Computed values

Compound & Symmetry & Case & Functional & Remark & Result \\
\hline
NiPdSi$_{2}$ & Pmc2$_{1}$ & - & DFT (PBE) & - & density of states within about 0.2 eV of the Fermi level 0.260 states/eV per atom \\
Si2CGe & P3m1 & (11-20) surface, 8.7 Å film & PBEsol+D3(BJ) & doubtful & density of states within about 0.2 eV of the Fermi level 0.141 states/eV per atom \\
InBNAs & R3m & (11$\bar{2}$0)-oriented surface, 5.2 Å film & DFT (PBE) & - & density of states within about 0.2 eV of the Fermi level 0.121 states/eV per atom \\
CaBAs & C2/m & (010)-oriented surface, 3.6 Å film & r2SCAN meta-GGA & doubtful & density of states within about 0.2 eV of the Fermi level 0.902 states/eV per atom \\
GaSb & - & thin (110)-oriented layer, about 9 Å thick, with N for the outermost Sb & DFT (PBE) & - & density of states within about 0.2 eV of the Fermi level 0.624 states/eV per atom \\
PbAl & C2/m & - & DFT (PBEsol) & - & density of states within about 0.2 eV of the Fermi level 0.437 states/eV per atom; mean Fermi velocity 11.25 10⁵ m/s \\
SnNiAg$_{2}$ & Pmn2$_{1}$ & - & DFT (PBEsol) & - & density of states within about 0.2 eV of the Fermi level 0.452 states/eV per atom \\
PtLaGe & I4$_{1}$md & - & WC & - & density of states within about 0.2 eV of the Fermi level 0.638 states/eV per atom \\
orthorhombic NiGe & Pnma & (100) surface, 5.3 Å film & DFT-LDA & doubtful & density of states within about 0.2 eV of the Fermi level 0.525 states/eV per atom \\
C49 TiSi2 & Cmcm & (100) surface, 5.3 Å film & optB88-vdW & - & density of states within about 0.2 eV of the Fermi level 0.840 states/eV per atom \\
CuSnO$_{2}$ & P4mm & - & PBE+D3(BJ) & - & density of states within about 0.2 eV of the Fermi level 0.461 states/eV per atom; mean Fermi velocity 3.224 10⁵ m/s \\
NbMoCr2N2 & P4mm & (110) surface, 4.2 Å film & DFT (PBEsol) & doubtful & density of states within about 0.2 eV of the Fermi level 0.995 states/eV per atom \\
In$_{2}$Au & P4/nmm & (100)-oriented surface, 5.3 Å film & DFT (PBEsol) & - & density of states within about 0.2 eV of the Fermi level 0.402 states/eV per atom \\
MgAg2Cd & Fm-3m & (110) surface, 7.0 Å film & DFT (PBEsol) & doubtful & density of states within about 0.2 eV of the Fermi level 0.433 states/eV per atom \\
WTaC & P3m1 & - & DFT (PBE) & - & density of states within about 0.2 eV of the Fermi level 0.326 states/eV per atom; mean Fermi velocity 6.738 10⁵ m/s \\
TiTaSi4 & Amm2 & (010) surface, 3.5 Å film & r2SCAN+SOC & - & density of states within about 0.2 eV of the Fermi level 0.845 states/eV per atom \\
B33 NiZr & Cmcm & (001)-oriented surface, 6.0 Å film & DFT (PBE) & - & density of states within about 0.2 eV of the Fermi level 1.107 states/eV per atom \\
CoSb2Te4 & R-3m & sheet, 1 layer & optB88-vdW & - & density of states within about 0.2 eV of the Fermi level 0.451 states/eV per atom; spin polarisation near the Fermi level 59.71 %; largest spin moment on one atom 0.858 μB \\
TiNbGe2 & Cmmm & (010) surface, 9.4 Å film & DFT (PBE) & - & density of states within about 0.2 eV of the Fermi level 0.665 states/eV per atom \\
TaHfSi & Ima2 & (010)-oriented surface, 6.3 Å film & DFT (PBEsol) & - & density of states within about 0.2 eV of the Fermi level 1.011 states/eV per atom \\
WGeSi & - & thin (001)-oriented layer, about 12 Å thick ({110} on the underlying tetragonal axes) & DFT (PBEsol) & - & density of states within about 0.2 eV of the Fermi level 0.631 states/eV per atom \\
Al$_{5}$Co$_{2}$ & C2/m & - & DFT (PBE) & - & density of states within about 0.2 eV of the Fermi level 0.382 states/eV per atom \\
ZrSnSe4 & P2/m & sheet, 1 layer & optB88-vdW & - & density of states within about 0.2 eV of the Fermi level 0.220 states/eV per atom \\
ZrPtSi2 & Pmc21 & (010) surface, 20.8 Å film & DFT (PBE) & - & density of states within about 0.2 eV of the Fermi level 0.613 states/eV per atom \\
Zn$_{2}$NiPt & - & thin (110)-oriented layer, about 9 Å thick ({101} on the underlying tetragonal axes) & RPBE & - & density of states within about 0.2 eV of the Fermi level 0.406 states/eV per atom \\
W & Im-3m & (111) surface, 6.4 Å film & DFT (PBEsol) & - & density of states within about 0.2 eV of the Fermi level 0.934 states/eV per atom \\
Sr & Im$\bar{3}$m & - & DFT (PBEsol) & - & density of states within about 0.2 eV of the Fermi level 1.116 states/eV per atom; mean Fermi velocity 2.903 10⁵ m/s \\
RhCo & - & (001) film, about 8 Å thick ({10-11} on the underlying hexagonal axes), with Pt for the outermost Co & DFT (PBEsol) & - & density of states within about 0.2 eV of the Fermi level 1.331 states/eV per atom; spin polarisation near the Fermi level -6.55 %; largest spin moment on one atom 1.891 μB \\
WP & - & thin (100)-oriented layer, about 8 Å thick, with N for the outermost P & DFT (PBEsol) & - & density of states within about 0.2 eV of the Fermi level 0.599 states/eV per atom \\
fluorite-type CoSi2 & Fm-3m & (111) surface, 18.4 Å film & AM05 & - & density of states within about 0.2 eV of the Fermi level 0.475 states/eV per atom \\
CuClBr & Cm & - & DFT-LDA & - & density of states within about 0.2 eV of the Fermi level 0.713 states/eV per atom; mean Fermi velocity 3.154 10⁵ m/s \\
Ni$_{2}$Pd & Immm & (010)-oriented surface, 3.5 Å film & DFT (PBEsol) & - & density of states within about 0.2 eV of the Fermi level 1.756 states/eV per atom; spin polarisation near the Fermi level -75.84 %; largest spin moment on one atom 0.821 μB \\